Simulation summary

We ran r²SCAN on BaS4Y2 [#63] and found that its heat of formation is -2.46 eV atom⁻¹. We ran r2SCAN+U on Co3NaO6 [#12] and found that its heat of formation is -1.21 eV atom⁻¹. We ran HSEsol on CuBeP [P4/nmm] and found that its heat of formation is -0.27 eV atom⁻¹. When 6H-CSi [#186] is calculated with r²SCAN, the heat of formation is -0.30 eV atom⁻¹. When it is measured, the formation enthalpy is -65.2 kJ/mol (6H, 298 K). We ran r²SCAN on NaCl-type HRh and found that its heat of formation is 0.05 eV atom⁻¹. When GdO4V [#152] is calculated with r²SCAN, the heat of formation is -3.13 eV atom⁻¹. When mullite-type Al4Bi2O9 is calculated with HSE06, the heat of formation is -2.50 eV atom⁻¹. When FeGeMn [#164] is calculated with r²SCAN, the heat of formation is -0.06 eV atom⁻¹.